Computed values

* NbPt8Ga2 (C2/m): DFT (r2SCAN) Ga quadrupolar coupling constant C_Q (absolute value) 20.3 MHz, highest zero-field quadrupole resonance frequency of the Ga nuclei 10.8 MHz
* La5Au2C2 (Pbam): DFT (r2SCAN) saturation magnetisation μ_0M_s 0.040 T, spin polarization ratio at the Fermi level 1 %
* tetragonal FeSi2: DFT (r2SCAN) density of states at the Fermi level 0.30 per eV per atom
* C16H24O6 (P-1): r²SCAN with spin–orbit coupling r2SCAN gap with SOC 3.45 eV